Computed values

Compound; Space group; System; Functional; Remark; Mean absolute local magnetic moment [μ_B]; max. abs. site magnetic moment [μ_B]
CoSi; #198; randomly placed interstitial O atoms, 12.0 per 100 lattice sites, begun with parallel moments; DFT-PBEsol; "a cell changed shape, which a film might not allow; not fully relaxed"; 0.02; 0.63
V3Si; #223; randomly placed Si vacancies, 6.2 per 100 lattice sites, or 25% of the Si sites, begun with parallel moments; DFT-PBEsol; many defects may have changed form on relaxing; 0.00; 0.02